{"formula": "cubic diamond (carbon)", "case": "substitutional Mg dopant paired with a substitutional O dopant, charge -1, spin 1/2, about Cs symmetry, nucleus: C with 4 C at 1.53 to 1.55 Å, 2.32 Å from the atom with the most spin, mean of 2 alike", "xc": "PBEsol on HSE06 geometries", "isotropic ¹³C hyperfine coupling constant [MHz]": 38.3, "axial component b of the carbon-13 hyperfine tensor (A∥ = a + 2b) [MHz]": 4.63, "Voronoi spin population of the atom [electrons]": 0.040}
{"formula": "4H-SiC", "sg": "P63mc", "case": "Al on Si's site next to Al on Si's site, 4H polytype, charge 0, spin 1, on the quasi-cubic site of Si and the quasi-cubic site of Si, about Cs symmetry, nucleus: C with 3 Si at 1.86 Å and 1 Al at 1.97 Å, 3.26 Å from the atom with the most spin, mean of 2 alike", "xc": "r2SCAN on HSE06 geometries", "remark": "the ground state is unsure; probably depends on the cell's size; in a test radical the isotropic part was over 25% off the all-electron value", "isotropic ¹³C hyperfine coupling constant [MHz]": 4.54, "axial component b of the carbon-13 hyperfine tensor (A∥ = a + 2b) [MHz]": 2.65}